Computed values

DFT (r2SCAN) gives kappa-AlCo<sub>3</sub>C (space group Pm-3m) a spin-wave stiffness constant D of 585 meV Å² and an exchange constant A of 13 pJ/m.
DFT (r2SCAN) predicts that monoclinic Au<sub>2</sub>BaKH<sub>6</sub> (space group C2/c) has a V<sub>zz</sub> at the Au nucleus of -66.9 ×10²¹ V/m², an asymmetry parameter η of the Au EFG tensor of 0.49, an abs(C<sub>Q</sub>) for Au of 884 MHz and a highest nuclear quadrupole resonance frequency of gold of 460 MHz.
DFT (r2SCAN) predicts that orthorhombic CuIrZr<sub>2</sub> (space group Pmc2<sub>1</sub>) has a V<sub>zz</sub> at the Ir nucleus of 24.9 ×10²¹ V/m², an asymmetry parameter η of the Ir EFG tensor of 0.17, an abs(C<sub>Q</sub>) for Ir of 491 MHz and a highest nuclear quadrupole resonance frequency of iridium of 247 MHz.
r2SCAN+rVV10 predicts that the Mo (110)/TiC (110) (rock salt structure) interface has a reversible work per unit area to separate the interface into two free surfaces of 4.81 J/m^2, an adhesion work (no more than twice the surface energy of the metal) of 4.81 J/m^2 and an angle of contact of 65 deg.
GW (G0W0@HSE06) predicts that monoclinic CdAg<sub>2</sub>GeTe<sub>3</sub>Se (space group Cm) has a theoretical lowest direct bandgap of 0.90 eV, a theoretical band gap with SOC of 0.74 eV and a theoretical smallest same-k valence-to-conduction gap with SOC of 0.80 eV.
r2SCAN with HSE06 band edges gives Zr on In's site in In(SeO3)(OH) (space group P-1) (site 2i at 0.31 0.69 0.49, in the growth that favours it most) a formation energy with the Fermi level at midgap of 0.80 eV.
DFT (r2SCAN) predicts that GaKP4O12 (space group C2/m) (absolute temperature 300 K) has a κ<sub>L</sub> of 1.6 W/(m K), a lattice thermal conductivity κ<sub>pure</sub> of isotopically pure material of 1.6 W/(m K), a phonon thermal conductivity for a grain size of 100 nm of 1.5 W/(m K), a phonon thermal diffusivity D<sub>ph</sub> of 0.91 mm²/s and a heat-capacity-weighted anharmonic linewidth-to-frequency ratio in percent of 2.5.
DFT (r2SCAN) predicts that orthorhombic GaLaN (space group Cmcm) has an elastic stiffness constant C<sub>66</sub> of 14.8 GPa.
r2SCAN + spin-orbit coupling predicts that tetragonal RuMnLaGe<sub>2</sub> (space group I-4m2) has an orbital moment per La atom (M ∥ c) of 0.000 μ_B, an orbital moment per Mn atom (M ∥ c) of 0.021 μ_B, a lanthanum orbital moment m<sub>orb</sub> for S ∥ a of -0.002 μ_B, a manganese orbital moment m<sub>orb</sub> for S ∥ a of 0.023 μ_B and a ruthenium orbital moment m<sub>orb</sub> for S ∥ a of 0.021 μ_B.
r2SCAN with HSE06 band edges predicts that Nb-site Mn (Mn<sub>Nb</sub>) in cubic Ba<sub>2</sub>AlNbO<sub>6</sub> (barium aluminum niobate) (space group Fm-3m) (in the growth that favours it most) has an E<sub>f</sub>(q = +2, E<sub>F</sub> = E<sub>VBM</sub>) of 0.84 eV, an E<sub>f</sub>(q = +1, E<sub>F</sub> = E<sub>VBM</sub>) of 1.40 eV, an E<sub>f</sub>(q = 0, E<sub>F</sub> = E<sub>VBM</sub>) of 2.17 eV, an E<sub>f</sub>(q = -1, E<sub>F</sub> = E<sub>VBM</sub>) of 3.21 eV, an E<sub>f</sub>(q = -2, E<sub>F</sub> = E<sub>VBM</sub>) of 6.21 eV and an E<sub>f</sub>(q = -3, E<sub>F</sub> = E<sub>VBM</sub>) of 9.64 eV.
r2SCAN+rVV10 gives AuSn2Sb (space group R3m) a V<sub>zz</sub> at the Au nucleus of 2.90 ×10²¹ V/m², an asymmetry parameter η of the Au EFG tensor of 0.00, an abs(C<sub>Q</sub>) for Au of 38.4 MHz and a highest nuclear quadrupole resonance frequency of gold of 19.2 MHz.
r2SCAN+rVV10 with HSE06 band edges gives Sb-site Sn (Sn<sub>Sb</sub>) in hexagonal Ge<sub>3</sub>Sb<sub>2</sub>O<sub>9</sub> (space group P6<sub>3</sub>/m) a classical electron capture barrier for charge state 0 of 0.74 eV.